## Nb$_8$Mn$_3$Fe$_5$ in Pm$\bar{3}$m
HSE results
remark: doubtful: it includes the strain energy of another functional's geometry
energy of formation: 0.27 eV per atom

## AuInBi in P6$_3$mc, (11$\bar{2}$0) surface, 9.0 Å film
rev-vdW-DF2 results
remark: doubtful
work function: 4.09 eV

## keatite (SiO$_2$), silicon-site chromium (site 1 of 2), 1 in 12
M08-SO results
theoretical widest gap near the Fermi level: 7.432 eV
theoretical gap between filled and empty levels: 7.432 eV
net spin moment of the cell: 2 μB
largest spin moment on one atom: 2.023 μB
measured: undoped SiO2 (amorphous, fused silica): band gap 8.9 eV

## Sr$_2$TiRuO$_6$ in Fm$\bar{3}$m, strontium-site barium, 1 in 8
r²SCAN+rVV10 results
spin polarisation near the Fermi level: -98.33 %
net spin moment of the cell: 8 μB
largest spin moment on one atom: 1.243 μB

## LiSn$_3$BiTe$_5$ in R3m, (11$\bar{2}$0) surface, 6.6 Å film
r²SCAN results
ionization potential: 4.82 eV

## TaW$_3$S$_7$Te in P1, neutral sulfur vacancy (site 5 of 7), 24-atom cell
LDA results
density of states within about 0.4 eV of the Fermi level: 0.307 states/eV per atom

## Fe$_3$Nb$_3$SO$_{11}$ in P1, far pair
HSE results
remark: not the ground state; doubtful: the run may have ended in a false, metastable or unconverged electronic or spin state
net spin moment of the cell: 28 μB

## PdNiSn$_4$ in P2$_1$/c, (010) surface, 13.9 Å film
r²SCAN+rVV10 results
theoretical band gap: 0.00 eV